Formula	System	Method	Remark	Minimum Mg-O distance between adsorbate Mg and surface O [angstrom]	Maximum adsorption-induced Mg–C bond length change [angstrom]	Largest-magnitude change in C-C bond length on adsorption (signed) [angstrom]
MgCp2 adsorbed on amorphous SiO2 with 4.1 OH per nm²	coverage 0.69 × 10¹⁴ cm⁻², molecular state	r²SCAN+rVV10	partly dissociated, with a bond stretched by over 18%; one small patch, and a learned potential made the glass; the surface is metastable, as it has a lower form	2.04	1.261	-0.018